First-principles data

With PET-OMAD-S (machine-learned potential), we obtain for Hf1 N1 Ti1 in Pmn21 an incompressibility of 178 GPa.
Calculations on ordered PbTe0.25S0.75 in Pm-3m with DFT-r2SCAN yield an incompressibility of 54 GPa.
With PET-OMat-S (machine-learned potential), we obtain for SnGe4Si in Imm2 an incompressibility of 54 GPa.
Calculations on As2 Mg1 Sn1 in R3m with PET-OMat-S (machine-learned potential) yield an incompressibility of 42 GPa.
Calculations on Al3 Ni1 in Pm-3m with EAM (force field) yield an incompressibility of 142 GPa.
With EAM (force field), we obtain for CoNi3Ag4Cu8 in P3m1 an incompressibility of 121 GPa.
Calculations on Hf2 Mn1 Sb2 Ta3 in Pm with SevenNet-l3i5 (machine-learned potential) yield an incompressibility of 154 GPa.
Calculations on Sc3AlIn2N6 in Cm with PET-MAD-S 1.6+D3(BJ) (machine-learned potential) yield an incompressibility of 208 GPa.